rVV10 predicts that Sn$_3$GeO$_4$ [Cm, #8] has a ΔH$_f$ of -1.3 eV atom⁻¹.
WC predicts that MoTaN$_2$ [P3m1, #156] (uniaxially strained by +1% along [0001]) has a mean density of states in a window of roughly ±0.2 eV centred on E$_F$ of 0.326 states/eV per atom.
DFT (r2SCAN) predicts that sodium tetrafluoroscandate (NaScF$_4$) [P$\bar{6}$, #174] ((11$\bar{2}$0) plane strained biaxially by +2%) (remark: doubtful) has an effective mass of electrons of 7.68 m_e.
PBE+D3(BJ) predicts that WV2ReS8 [P-6m2] (remark: doubtful) has a total magnetic moment per atom of 0.1 μB/atom.